LaHfNbO<sub>6</sub> in No. 163, +1% (0001) biaxial strain by r2SCAN meta-GGA => volume per atom 14.4 Å³ per atom
Pb2Sn2SeTe3 in R3m, +1% biaxial strain in the (0001) plane, other dimensions held by MACE-MPA-0 (machine-learned potential) (remark: without LO-TO splitting) => highest optical phonon frequency at Γ 148 1/cm
SrCa<sub>3</sub>N<sub>2</sub>F<sub>2</sub> in No. 166 by PET-MAD-S 1.6 (machine-learned potential) => volume per atom 16.4 Å³ per atom
NaCeS<sub>2</sub> in No. 166, with the lattice vectors of NaCeSe<sub>2</sub> by GGA-PBEsol (remark: without LO-TO splitting) => highest optical phonon frequency at Γ 223 1/cm
Mg<sub>2</sub>YAu<sub>2</sub> in No. 139 by optB88-vdW => volume per atom 21.4 Å³ per atom
A15 V<sub>3</sub>Al by BEEF-vdW (remark: doubtful) => minimum optical phonon frequency ω<sub>min</sub> at the Γ point (imaginary modes negative) 77.39 1/cm
Zr<sub>2</sub>PdIrCu<sub>2</sub>In<sub>2</sub> in No. 115 by HSE12s => theoretical E<sub>g</sub> 0.00 eV
YCuS2 in P3m1 by GGA-PBEsol => elastic stiffness c13 51.39 GPa, elastic stiffness c33 154.1 GPa, elastic stiffness c44 26.39 GPa, Poisson's ratio (Voigt–Reuss–Hill average) 0.306, longitudinal sound velocity v<sub>l</sub> (polycrystalline) 5.396 km/s, transverse elastic wave velocity in the polycrystal 2.851 km/s